First-principles data

Crystal  Space group  System  Method  Remark  Result
ordered Mg0.5Cd0.25Hg0.25Se  Cm  -  r2SCAN meta-GGA  -  bulk modulus 50 GPa
LuFe2Si2  I4/mmm  -  DFT (PBEsol)  -  density of states within about 0.4 eV of the Fermi level 0.958 states/eV per atom
YRhAu2  I-4m2  (100) facet, 10.4 Å film  HSE06 hybrid DFT  doubtful: it includes the strain energy of another functional's geometry  surface energy 1.34 J/m²
Ba2PtSi  Amm2  Al_Si defect, 1 in 8  HSE06 hybrid DFT  -  substitution energy 0.63 eV